Computed values

Sn2Ge2SeTe3, sheet, biaxial strain ε_∥ = -0.8%; LDA; ΔE vs. the undeformed cell 1.102 meV atom⁻¹; mean normal membrane stress (tension positive) -0.984 N/m
ZrSiO4 (space group F-43m), biaxially strained by -1.5% in the (110) plane, cell otherwise fixed; PBEsol; ΔE vs. the undeformed cell 7.696 meV atom⁻¹; mean in-plane stress σ_∥ (positive = tensile) -3.598 GPa
TiMoSi4 (space group F222), +2% uniaxial strain along [100], other dimensions held; MACE-MPA-0 (machine-learned potential); ΔE vs. the undeformed cell 5.729 meV atom⁻¹; uniaxial tensile stress (negative in compression) 6.488 GPa
WMo7N8 (space group P-6m2), -1% uniaxial deformation along [1-100]; PBEsol; ΔE vs. the undeformed cell 1.781 meV atom⁻¹; uniaxial tensile stress (negative in compression) -5.731 GPa
NiCuAl (space group P3m1), +2.4% biaxial strain in the (10-10) plane; PET-OMAD-S (machine-learned potential); ΔE vs. the undeformed cell 10.05 meV atom⁻¹; mean in-plane stress σ_∥ (positive = tensile) 5.354 GPa
WC-type NbN, biaxially strained by +2.4% in the (10-10) plane; PBEsol (remark: doubtful); ΔE vs. the undeformed cell 26.36 meV atom⁻¹
W6Mo (space group R-3), +1.5% biaxial strain in the (0001) plane; r2SCAN; ΔE vs. the undeformed cell 12.12 meV atom⁻¹; mean in-plane stress σ_∥ (positive = tensile) 8.136 GPa
ZnCdO2 (space group Cm), biaxially strained by -1% in the (010) plane; PBE; ΔE vs. the undeformed cell 1.248 meV atom⁻¹; mean in-plane stress σ_∥ (positive = tensile) -1.288 GPa
Al7GaN4P4 (space group Pm), applied [010]–[001] shear of +3%; PBEsol; ΔE vs. the undeformed cell 2.305 meV atom⁻¹; τ 1.644 GPa
rutile SnO2 (space group P42/mnm), -1.5% uniaxial strain along [001]; rigid-ion Morse (force field); ΔE vs. the undeformed cell 3.035 meV atom⁻¹; uniaxial tensile stress (negative in compression) -5.405 GPa
K2NiF4-type Sr2RuO4, biaxially strained by -3% in the (001) plane; CHGNet 0.3.0 (machine-learned potential); ΔE vs. the undeformed cell 19.86 meV atom⁻¹; mean in-plane stress σ_∥ (positive = tensile) -9.022 GPa
WMo (space group R3), uniaxially strained by +1% along [1-100], zero transverse strain; EAM (force field); ΔE vs. the undeformed cell 2.269 meV atom⁻¹; uniaxial tensile stress (negative in compression) 4.381 GPa
Pb2ZrTiO6 (space group R3m), biaxially strained by +1% in the (0001) plane; MACE-MPA-0+D3(BJ) (machine-learned potential); ΔE vs. the undeformed cell 2.328 meV atom⁻¹; mean in-plane stress σ_∥ (positive = tensile) 2.696 GPa
LaYTaNbO8 (space group P2), +0.75% biaxial strain in the (001) plane; CHGNet 0.3.0+D3(BJ) (machine-learned potential); ΔE vs. the undeformed cell 0.788 meV atom⁻¹; mean in-plane stress σ_∥ (positive = tensile) 1.227 GPa
MnP-type NiSi (space group Pnma), biaxially strained by -0.8% in the (010) plane; LDA (remark: doubtful); ΔE vs. the undeformed cell 0.958 meV atom⁻¹
WMoS3Se (space group P3m1), applied [1-100]–[11-20] shear of +2.25%; GFN1-xTB (tight binding); ΔE vs. the undeformed cell 1.909 meV atom⁻¹; τ 1.531 GPa